First-principles data

Q: What does DFT (PBEsol) give for Na2TaNbO6 (space group P4/mmm) (+1.12% shear strain between [001] and [100])?
A: The ⟨dNN⟩ is 2.129 Å, the d_min(Ta–first shell) is 1.973 Å and the first-shell Ta bond distance (max.) is 1.977 Å.

Task: estimate the DFT (PBE) result for rocksalt MgS (space group Fm-3m) (sheared by +1.8% between the [001] and [110] axes).
Answer: ⟨dNN⟩ 2.615 Å, d_min(Mg–first shell) 2.615 Å and first-shell Mg bond distance (max.) 2.615 Å

Task: estimate the DFT (PBEsol) result for cubic perovskite BaTiO₃ (sheared by +1.5% between the [001] and [110] axes).
Answer: ⟨dNN⟩ 2.154 Å, d_min(O–first shell) 1.992 Å and first-shell O bond distance (max.) 1.992 Å

Q: What does DFT (PBE) give for orthorhombic AlTaO₄ (space group Cmmm) (sheared by +3.6% between the [100] and [001] axes)?
A: The ⟨dNN⟩ is 1.941 Å, the d_min(Ta–first shell) is 1.986 Å and the first-shell Ta bond distance (max.) is 2.001 Å.

Task: estimate the DFT (PBEsol) result for trigonal NbMoN₂ (space group P-3m1) ((0001) in-plane biaxial strain of +3%, no out-of-plane cell relaxation).
Answer: ⟨dNN⟩ 2.202 Å, d_min(Mo–first shell) 2.185 Å and first-shell Mo bond distance (max.) 2.201 Å

Q: What does r2SCAN meta-GGA give for trigonal InGa₅P₆ (space group P3m1) (sheared by +1.8% between the [1-100] and [11-20] axes)?
A: The ⟨dNN⟩ is 2.378 Å, the d_min(In–first shell) is 2.471 Å and the first-shell In bond distance (max.) is 2.552 Å.

Task: estimate the DFT (PBEsol) result for trigonal ScGaN₂ (space group P3m1) (sheared by +5.4% between the [11-20] and [0001] axes).
Answer: ⟨dNN⟩ 1.990 Å, d_min(N–first shell) 1.943 Å and first-shell N bond distance (max.) 2.125 Å

Task: estimate the r2SCAN meta-GGA result for WMo2 (space group C2/m) (+3.6% shear strain between [010] and [001]).
Answer: ⟨dNN⟩ 2.705 Å, d_min(W–first shell) 2.704 Å and first-shell W bond distance (max.) 2.763 Å

Q: What does DFT (PBEsol) give for trigonal CSi₂ (space group P-3m1) (+1.5% axial strain along [11-20] at fixed cross-section)?
A: The ⟨dNN⟩ is 1.915 Å, the d_min(C–first shell) is 1.899 Å and the first-shell C bond distance (max.) is 1.957 Å.

Task: estimate the DFT (PBEsol) result for orthorhombic SiO₂ (space group Ama2) ((100) in-plane biaxial strain of +2%, no out-of-plane cell relaxation).
Answer: ⟨dNN⟩ 1.619 Å, d_min(Si–first shell) 1.618 Å and first-shell Si bond distance (max.) 1.620 Å

Task: estimate the PBE+D3(BJ) result for PdNiTe4 (space group P2/m) (+3% biaxial strain in the (001) plane, other dimensions held).
Answer: ⟨dNN⟩ 2.631 Å, d_min(Pd–first shell) 2.722 Å and first-shell Pd bond distance (max.) 2.725 Å

Task: estimate the DFT (PBEsol) result for MnFePtNi5 (space group P4/mmm) (-1.5% biaxial strain in the (100) plane, other dimensions held).
Answer: ⟨dNN⟩ 2.470 Å, d_min(Ni–first shell) 2.451 Å and first-shell Ni bond distance (max.) 2.548 Å

Task: estimate the DFT (PBE) result for LaHg2 (space group P6/mmm) (-3% biaxial strain in the (0001) plane, other dimensions held).
Answer: ⟨dNN⟩ 3.023 Å, d_min(La–first shell) 3.374 Å and first-shell La bond distance (max.) 3.620 Å

Task: estimate the r2SCAN meta-GGA result for a freestanding sheet of Hf₂SnS₃Se₃ (both in-plane lattice constants changed by +3%).
Answer: ⟨dNN⟩ 2.617 Å, z_max − z_min of the atomic positions 3.181 Å, d_min(Hf–first shell) 2.552 Å and first-shell Hf bond distance (max.) 2.708 Å

Q: What does r2SCAN meta-GGA give for CaBAs (space group C2/m) (-3.6% biaxial strain in the (001) plane, other dimensions held)?
A: The ⟨dNN⟩ is 2.226 Å, the d_min(As–first shell) is 2.465 Å and the first-shell As bond distance (max.) is 2.594 Å.

Q: What does r2SCAN meta-GGA give for tetragonal Pb₂SbTaO₆ (space group P4/mmm) (with the lattice vectors of Ba₂SbTaO₆)?
A: The ⟨dNN⟩ is 2.230 Å and the average nearest-neighbor distance at the 12-coordinate Pb site is 2.991 Å.